Crystal, Symmetry, Functional, Remark, Result
GaInP2 grown cation-first on GaAs that is strained by −0.8%, -, PBEsol, -, barrier layer strain (absolute value) 0.765 %
"crystal of CuInS2 with lithium doping of 10^18.5 per cm³, thermally annealed at 400 °C following 750 °C growth at anion share 1 and copper share 1 under hydrogen at 10^−2 bar", -, r2SCAN, "hydrogen from H2 or its compound with the anion, whichever gives it the lower chemical potential", log10 hole carrier concentration (cm-3) 20.91; acceptor binding energy 0.0495 eV; log₁₀ of the charge carried by compensating defects in e per cm³ 16.86; μ − μ_sat -0.955 eV
barium chromium oxide Ba2CrO5, C2/m, r²SCAN, -, enthalpy of formation -2.62 eV/atom
Cd2As3Cl, C2/c, r2SCAN+rVV10, -, enthalpy of formation -0.45 eV/atom